BEEF-vdW predicts that tetragonal Co₄Ga₅Rh [P4/mmm, #123] (remark: doubtful: it includes the strain energy of another functional's geometry) has a formation enthalpy of -0.3 eV per atom. PBEsol gives Fe4CoAl5 [P4/mmm] a volume of 11 A^3/atom. PBEsol gives orthorhombic Al₂Se₃ [Imm2, #44] a direction-averaged hole mass mh (harmonic mean) of 0.854 m0. DD-RSH-CAM predicts that GaAlPAs [Pmm2] has a calculated minimum direct band gap of 2.121 eV. PBEsol predicts that tetragonal Al₂CoCuRu [P4mm, #99] has a volume of 12 A^3/atom. r2SCAN gives monoclinic Ca₂Nb₂O₇ [C2/m, #12] (remark: doubtful) a conduction-band effective mass of 2.49 m0. r2SCAN+rVV10 gives monoclinic Fe₂NS₃ [Pm, #6] a volume of 12 A^3/atom. r2SCAN gives monoclinic ordered BaCuCrTe₀.₅S₂.₅ [Pm, #6] a volume of 22 A^3/atom. LDA predicts that trigonal Ba₃CaRu₂S₉ [P3̄m1, #164] has a calculated Eg of 0.0 eV. SCAN predicts that rhombohedral B₂BiKO₆ [R3̄, #148] has a volume of 13 A^3/atom. PBEsol gives tetragonal S₂Te [P4₁2₁2, #92] a strong optical absorption onset E_onset at 10 μm⁻¹ of 1.255 eV, an optical reflectivity at a wavelength of 589 nm of 52.38 %, a refractive index at a wavelength of 589 nm of 4.833, an extinction coefficient κ (λ = 589 nm) of 2.564, a refractive index at a wavelength of 193 nm of 1.264 and an extinction coefficient κ (λ = 193 nm) of 1.262. HSE06 gives NbRu2Ni [P4/mmm] (-3.6% biaxial strain in the (100) plane) an average DOS within approximately ±0.2 eV of the Fermi level of 0.500 states/eV per atom and an average Fermi velocity of 6.714 10⁵ m/s. HLE17 gives hexagonal Co₂Ir₃Mo [P6̄m2, #187] a net magnetic moment μ of 0.7 μB/atom. SCAN gives tetragonal Ag₂Al₃Cu [P4/mmm, #123] an average DOS within approximately ±0.2 eV of the Fermi level of 0.349 states/eV per atom. rVV10 predicts that C7H5NO5 [P-1] (+1.6% biaxial strain in the (100) plane, other dimensions held) has a direction-averaged hole mass mh (harmonic mean) of 3.016 m0, an energy difference ΔE with respect to the unstrained lattice of 0.657 meV per atom and a mean biaxial stress (tension positive) of 0.631 GPa. HSE06 gives rhombohedral O₂SnV [R3̄m, #166] a formation enthalpy of -1.9 eV per atom.